DFT results

Task: estimate the RPBE//r²SCAN+rVV10 result for initially unpassivated nickel (111) surface with hydrogen adsorbed to an areal density of 14.4 atoms/nm² (0.62 nm² surface cell) (remark: its electronic state is in doubt; r2SCAN+rVV10 missed its lab check on level shifts).
Answer: E_vac − EF 4.96 eV and change in surface work function compared with the surface before modification 0.04 eV

Q: What does RPBE on rescaled r²SCAN geometries give for a free-standing [110] nanowire (d = 0.86 nm) of nickel monoaluminide [Pm-3m, no. 221] (Al10Ni10 per period, 20 atoms in total) (remark: this method missed its lab check on elements' work functions)?
A: The electron work function is 4.24 eV.

Task: estimate the rev-vdW-DF2 result for a layer of adsorbed C atoms on Si/Ti-terminated C54 TiSi2(131) (lattice parameters a < b < c) (surface cell area 1.11 nm²) (remark: the surface itself rearranges).
Answer: φ (coverage 12.7 nm⁻²) 5.25 eV and average QTAIM (Bader) charge per adsorbate at 12.7 nm⁻² -2.20 e

Q: What does RPBE on rescaled r²SCAN geometries give for a free-standing [100] nanowire (d = 0.8 nm) of dimolybdenum nitride [I41/amd, no. 141] (Mo12N6 per period, 18 atoms in total) (remark: this method missed its lab check on elements' work functions; partly reconstructed from the ideal cut)?
A: The electron work function is 3.78 eV.

Q: What does RPBE on rescaled r²SCAN geometries give for a suspended (110)-oriented film, 1.05 nm in thickness, of ruthenium aluminide [Pm-3m, no. 221] (5-atomic-layer-thick film) (remark: this method missed its lab check on elements' work functions)?
A: The electron work function is 4.60 eV.

Q: What does RPBE on rescaled r²SCAN geometries give for a free-standing 0.59 nm diameter [100] nanowire of RhSi [P213] (10 atoms per repeat, as Rh5Si5) (remark: this method missed its lab check on elements' work functions; partly reconstructed from the ideal cut)?
A: The electron work function is 4.59 eV.

Task: estimate the r²SCAN+rVV10 result for Ag grown pseudomorphically on Zr(0001) (1-ML overlayer) (remark: the slab's magnetism may be an artefact).
Answer: work function, φ 3.52 eV, minimum first-layer–substrate Zr distance 2.94 Å, surface-layer spin moment per atom, magnitude, from Hirshfeld analysis 0.00 Bohr magnetons and d-band centre of the outermost atomic layer, referenced to the Fermi energy -4.66 eV

Q: What does RPBE on rescaled PBEsol geometries give for a suspended (100)-oriented film, 1.21 nm in thickness, of cobalt [Fm-3m, no. 225] (7-atomic-layer-thick film) (remark: this method missed its lab check on elements' work functions)?
A: The electron work function is 4.37 eV.

Task: estimate the r²SCAN+rVV10 result for an Sr adatom on suspended graphene with a double vacancy in which 4 of the edge carbons are substituted by O (adsorption geometry, 70-atom sheet under periodic boundary conditions).
Answer: E_vac − EF on the atom's side 4.10 eV

Task: estimate the rev-vdW-DF2 result for Cp/Si-terminated TaSi2(10-12) (surface cell area 1.53 nm²).
Answer: φ (coverage 2.6 nm⁻²) 4.10 eV, average QTAIM (Bader) charge per adsorbate at 2.6 nm⁻² -0.65 e, φ (coverage 3.3 nm⁻²) 3.96 eV, average QTAIM (Bader) charge per adsorbate at 3.3 nm⁻² -0.66 e, φ (coverage 3.9 nm⁻²) 4.16 eV and average QTAIM (Bader) charge per adsorbate at 3.9 nm⁻² -0.76 e

Task: estimate the RPBE//r²SCAN+rVV10 result for Mo(110), with half a layer of O in threefold hollows (2×1), after adsorbing 3.6 Cl per nm² (1.12 nm² cell) (remark: a rebuilt layer, which a real surface needn't reach; r2SCAN+rVV10 missed its lab check on level shifts).
Answer: E_vac − EF 5.03 eV and change in surface work function compared with the surface before modification 0.13 eV

Task: estimate the DFT-r2SCAN result for a free-standing [2-1-10] nanowire (d = 1.21 nm) of ruthenium [P63/mmc, no. 194] (23 atoms/cell) (remark: this method missed its lab check on elements' work functions; magnetic here, unlike the bulk, perhaps spuriously).
Answer: electron work function 4.67 eV